DFT results

HISS run on V_O near the a-Al2O3/a-InGaZnO4 interface, d = 0.7 Å from interface 2 into a-InGaZnO4, first shell 1 Al / 1 Ga / 1 In (remark: one site in one model; one charge is only metastable; not converged with the cell's size; a lower structure may be missing; the same calculation in HSE06 missed its lab check) finished: Et − Ev (+2/+1), a-InGaZnO4 = 4.85 eV
HSE06 run on N on O's site near the interface of amorphous SiO2 on amorphous InGaZnO4 (model 2), 1.5 Å into the amorphous InGaZnO4 from interface 1 (remark: one site in one model; a metastable level; the glass itself may hold the carrier; this method missed its lab check) finished: Et − Ev (+2/+1), a-InGaZnO4 = 0.98 eV
TASK run on vacant O site with 2 neighboring Hf exchanged for 2 Y near the boundary between an amorphous HfO2 film and the underlying amorphous InGaZnO4, within non-crystalline HfO2, 0.0 Å from interface no. 1 (remark: one site in one model; one charge is only metastable; a nearby site is lower; a lower state of another sort isn't counted; includes a wider rearrangement of the stack; the same calculation in HSE06 missed its lab check) finished: Et − Ev (0/-1), a-InGaZnO4 = 3.78 eV, Et − Ev (0/-2), a-InGaZnO4 = 2.82 eV